DFT results

Q: What does r²SCAN molecular dynamics give for the recoil ejection of Cl from the surface of (110) surface of aluminum, initially bare, with 4.4 chlorine atoms added per square nanometer (single recoil event of 4.973 eV, outermost Cl knocked outward at 0° to the surface normal, 1 Cl-Al bond to the substrate, 0.90 nm² supercell at 0 K)?
A: The force pulling the Cl back (at 116.24 fs) is 0.28 eV/Å.